r²SCAN shifted to the HSE06 gap gives CsRb2Sn2F7 in C2/m a direct optical absorption onset E_onset at 1 μm⁻¹ of 4.46 eV, a calculated absorption onset energy minus bandgap of 0.27 eV, a direct optical absorption onset E_onset at 10 μm⁻¹ of 5.00 eV, a direct optical absorption coefficient α at λ = 589 nm of 0.00 per μm and a limiting efficiency of a 0.5-micrometre-thick solar cell based on the direct absorption spectrum of 0.0 %.
r²SCAN predicts that ordered Mg2.5Zn0.5Sn2 in P4/mmm has a N(EF) with SOC of 0.41 per eV per atom.